Simulation summary

Co7Cu3 (P3m1) by PBE => electronic density of states near the Fermi level (within about 0.2 eV) 0.791 states/eV per atom, spin polarization near E_F -59.14 %, largest single-site spin moment (m_max) 1.661 Bohr magnetons
TiGaSb (Fdd2), +1.6% biaxial strain in the (010) plane by PBEsol => electronic density of states near the Fermi level (within about 0.2 eV) 0.378 states/eV per atom, E_strained − E_unstrained 4.565 meV atom⁻¹, average in-plane stress (tensile positive) 3.036 GPa
orthorhombic nickel germanide, under an applied pressure of 6 GPa by LDA (VWN) => electronic density of states near the Fermi level (within about 0.2 eV) 0.276 states/eV per atom
Sn3Ge2C (P3m1), under biaxial strain of -2.4% in the (0001) plane by rev-vdW-DF2 => electronic density of states near the Fermi level (within about 0.2 eV) 0.293 states/eV per atom, E_strained − E_unstrained 12.40 meV atom⁻¹, average in-plane stress (tensile positive) -3.481 GPa
rock-salt tin monophosphide (Fm-3m), uniaxial [001] strain of +3% by PBEsol => electronic density of states near the Fermi level (within about 0.2 eV) 0.324 states/eV per atom, mean carrier speed at the Fermi energy 13.63 10⁵ m/s, E_strained − E_unstrained 8.297 meV atom⁻¹, axial stress under uniaxial loading (tensile positive) 4.265 GPa
Sr2MnFeO6 (P4/mmm), under biaxial strain of +1.6% in the (100) plane by PBEsol => electronic density of states near the Fermi level (within about 0.2 eV) 0.282 states/eV per atom, largest single-site spin moment (m_max) 2.886 Bohr magnetons, E_strained − E_unstrained 5.472 meV atom⁻¹, average in-plane stress (tensile positive) 5.229 GPa
SnGeSi (C2/m), +1% (001) biaxial strain, out-of-plane dimension fixed by LDA => electronic density of states near the Fermi level (within about 0.2 eV) 0.051 states/eV per atom, E_strained − E_unstrained 2.374 meV atom⁻¹, average in-plane stress (tensile positive) 1.540 GPa
NbSi4C5 (I-4m2) by LAK => electronic density of states near the Fermi level (within about 0.2 eV) 0.336 states/eV per atom